With HSE06, we obtain for C11H23Cl2NSi2Ti in P-1, No. 2 a calculated minimum vertical gap between the valence and conduction bands of 3.42 eV and a calculated electronic band gap E_g with SOC included of 3.39 eV.